Simulation summary

G0W0 from r2SCAN (with r2SCAN's spin-orbit coupling added) gives AgBi2O6P (P21) a calculated least direct gap by G0W0 with spin-orbit coupling of 3.91 eV and a calculated excess of the least direct gap over the band gap by G0W0 with spin-orbit coupling of 0.02 eV.